{"compound": "monoclinic hafnia", "space_group": "P21/c", "system": "Ti_Hf-V_O, charge +1, spin 1/2, on the O site with 3 Hf at a mean 2.08 Å, about C1 symmetry, nucleus: O with 2 Hf at 2.00 to 2.10 Å and 1 Ti at 2.11 Å, 2.11 Å from the atom with the most spin", "method": "HSE06", "isotropic ¹⁷O hyperfine constant A_iso [MHz]": 3.77, "uniaxial hyperfine constant b of the oxygen-17 nucleus (A∥ = a + 2b) [MHz]": -2.36, "¹⁷O NQCC [MHz]": 2.03, "electric field gradient asymmetry parameter": 0.86, "integrated spin magnetization in the atom's Voronoi volume [electrons]": 0.016, "Ns↑ − Ns↓ in the atom's PAW sphere [electrons]": -0.001}
{"compound": "quartz (silica)", "space_group": "P3221", "system": "N_O-N_O, charge -1, spin 1/2, about C1 symmetry, nucleus: O with 2 Si at 1.59 to 1.65 Å, 2.73 Å from the atom with the most spin", "method": "PBEsol on HSE06 geometries", "remark": "HSE06, which gave the structure, may spread the hole too far", "isotropic ¹⁷O hyperfine constant A_iso [MHz]": 3.01, "uniaxial hyperfine constant b of the oxygen-17 nucleus (A∥ = a + 2b) [MHz]": -1.67, "¹⁷O NQCC [MHz]": -4.68, "integrated spin magnetization in the atom's Voronoi volume [electrons]": 0.007}